Computed values

Os1 Ru1 Se2 Te2 (space group C2, no. 5) by r2SCAN => average nearest-neighbor distance around Os (CN = 6) 2.566 angstrom, average nearest-neighbor distance around Ru (CN = 6) 2.564 angstrom